r2SCAN run on ScIrRhGa (F-43m, cubic) finished: lowest optical phonon at the zone centre (negative if imaginary) = 162.5 cm⁻¹
SevenNet-0 (machine-learned potential) run on Pb3In2O5Se (P4/mmm, tetragonal) finished: lowest optical phonon at the zone centre (negative if imaginary) = -155.6 cm⁻¹
PBEsol run on SrYAu2Ga2 (P-3m1) finished: lowest optical phonon at the zone centre (negative if imaginary) = 68.12 cm⁻¹
HSE06 run on Ba2Sr2AsSbCl2 (P2/m, monoclinic) finished: lowest optical phonon at the zone centre (negative if imaginary) = -44.70 cm⁻¹
PET-OMat-S (machine-learned potential) run on V5Mo2 (R-3m, rhombohedral), cell parameters taken from Nb5Mo2 finished: lowest optical phonon at the zone centre (negative if imaginary) = 98.27 cm⁻¹
PBEsol run on Fe2CoGe (P4/mmm, tetragonal), ε_biax = +0.5% in the (100) plane finished: lowest optical phonon at the zone centre (negative if imaginary) = 152.9 cm⁻¹
r2SCAN run on Co4AlIn2Ge (Pmmm, orthorhombic), ε_biax = +1.5% in the (001) plane finished: lowest optical phonon at the zone centre (negative if imaginary) = 74.59 cm⁻¹
r2SCAN run on ordered AgSn0.5Ge0.5Br3 (R3, rhombohedral), -4.5% [0001] uniaxial strain, lateral dimensions fixed finished: lowest optical phonon at the zone centre (negative if imaginary) = 26.24 cm⁻¹
HSE12s run on Ni2CuAl3 (Cmmm, orthorhombic) finished: lowest optical phonon at the zone centre (negative if imaginary) = 82.36 cm⁻¹
HSE06 run on SrAuGa3 (I4mm, tetragonal) finished: lowest optical phonon at the zone centre (negative if imaginary) = 68.32 cm⁻¹
PBEsol run on LuTl2InCl6 (R3, rhombohedral), cell parameters taken from ScTl2InCl6 finished: lowest optical phonon at the zone centre (negative if imaginary) = 31.56 cm⁻¹, mean electronic relative permittivity = 3.915, long-wavelength refractive index (mean over directions) = 1.979, birefringence (extraordinary less ordinary index) = -0.054
PBEsol run on NiAgCu3 (Imm2, orthorhombic), ε_biax = -3% in the (001) plane finished: lowest optical phonon at the zone centre (negative if imaginary) = 102.8 cm⁻¹
HSE06 run on LiSeSbS (Pm) finished: lowest optical phonon at the zone centre (negative if imaginary) = 97.25 cm⁻¹
LDA run on As4Se3 (R-3m, rhombohedral), at a pressure of 6 GPa finished: lowest optical phonon at the zone centre (negative if imaginary) = 64.56 cm⁻¹
BEEF-vdW run on CuAl (Pm-3m, cubic), ε_biax = +1.6% in the (001) plane finished: lowest optical phonon at the zone centre (negative if imaginary) = 242.8 cm⁻¹
r2SCAN run on GaAl3N3As (Pm, monoclinic), -0.8% axial strain in the [100] direction finished: lowest optical phonon at the zone centre (negative if imaginary) = 92.26 cm⁻¹
PBEsol run on Nb3W2Mo2 (R-3m) finished: lowest optical phonon at the zone centre (negative if imaginary) = 137.8 cm⁻¹, resistivity from phonons at 300 K (in the basal plane) = 4.834 μΩ cm, resistivity from phonons at 300 K (along c) = 5.523 μΩ cm, electron-phonon coupling constant λ = 0.244, electrons' mean free path at 300 K = 16.76 nm
HSE06 run on TiIrPtAu (Pmmm, orthorhombic) finished: lowest optical phonon at the zone centre (negative if imaginary) = 64.16 cm⁻¹
PBEsol run on Al3AsSb2 (Imm2, orthorhombic) finished: lowest optical phonon at the zone centre (negative if imaginary) = 62.92 cm⁻¹
r2SCAN run on BaSrLa4Ca2O10 (I422) finished: lowest optical phonon at the zone centre (negative if imaginary) = -71.61 cm⁻¹, mean electronic relative permittivity = 4.221, long-wavelength refractive index (mean over directions) = 2.054, birefringence (extraordinary less ordinary index) = -0.023
WC run on Au2AgGa (I4/mmm, tetragonal) finished: lowest optical phonon at the zone centre (negative if imaginary) = 64.54 cm⁻¹
PBEsol run on B7NP6 (I-4m2, tetragonal) finished: lowest optical phonon at the zone centre (negative if imaginary) = 104.0 cm⁻¹
SevenNet-0 (machine-learned potential) run on InSeF (P63mc, hexagonal) finished: lowest optical phonon at the zone centre (negative if imaginary) = 40.14 cm⁻¹
PBEsol run on VAu (Pmma, orthorhombic) finished: lowest optical phonon at the zone centre (negative if imaginary) = 81.45 cm⁻¹, electron-phonon coupling constant λ = 0.410, electrons' mean free path at 300 K = 3.262 nm